{"formula": "Si(111):H (one H per top Si atom) after exchange of 7.8 H per nm² for Cl", "case": "one impact of a neutral 50 eV Ar atom, incident along the normal, on a line that passes 1.72 Å from Cl 2.1 Å above the top and 1.72 Å from Si at the top, slab at 0 K, depths below the host's highest atom, negative above it", "xc": "r2SCAN molecular dynamics", "remark": "one trajectory, not a mean", "substrate kinetic energy E_k at 27.2 fs [eV]": 4.95, "substrate kinetic energy E_k at 31.9 fs [eV]": 5.85, "substrate kinetic energy E_k at 61.5 fs [eV]": 9.67, "substrate kinetic energy E_k at 161.5 fs [eV]": 13.63, "substrate kinetic energy E_k at 368.5 fs [eV]": 10.74, "substrate kinetic energy E_k at 614.5 fs [eV]": 7.39}
{"formula": "(0001) surface of β-Si3N4 bearing 6.0 F and 6.0 NH per nm²", "case": "one impact of a neutral 50 eV Ar atom, incident along the normal, aimed at a point 0.1 Å from the highest Si atom, on a line that passes 0.93 Å from F 1.1 Å above the top and 0.10 Å from Si 0.1 Å below the top, slab at 0 K, depths below the host's highest atom, negative above it", "xc": "r2SCAN molecular dynamics", "remark": "one trajectory, not a mean", "substrate kinetic energy E_k at 151 fs [eV]": 12.74, "substrate kinetic energy E_k at 231.6 fs [eV]": 10.02}
{"formula": "bare monoclinic HfO2(-111) slab", "case": "one impact of a neutral 25 eV Br atom, incident along the normal, aimed at a point 0.1 Å from the highest Hf atom, on a line that passes 1.69 Å from O at the top and 0.10 Å from Hf 0.9 Å below the top, slab at 0 K, depths below the host's highest atom, negative above it", "xc": "r2SCAN molecular dynamics", "remark": "the total energy wasn't well conserved; one trajectory, not a mean", "substrate kinetic energy E_k at 53.3 fs [eV]": 17.72, "substrate kinetic energy E_k at 72.8 fs [eV]": 14.63, "substrate kinetic energy E_k at 92.2 fs [eV]": 10.10, "substrate kinetic energy E_k at 113.1 fs [eV]": 6.86, "substrate kinetic energy E_k at 134.4 fs [eV]": 6.85, "substrate kinetic energy E_k at 174.4 fs [eV]": 6.10}